r²SCAN+rVV10 run on Ga2SiTe5 (I-42d) finished: enthalpy of formation = -0.3 eV per atom
hybrid DFT (HSE06) run on YBO3 (P21) finished: calculated smallest direct gap = 6.88 eV
DFT (r2SCAN) run on monoclinic NiPd5B (Cm), (11-1) facet finished: specific surface energy = 1.6 J m-2
r²SCAN+rVV10 run on triclinic PrZrCl7 (P-1) (remark: 4f levels left out) finished: calculated energy band gap = 3.8 eV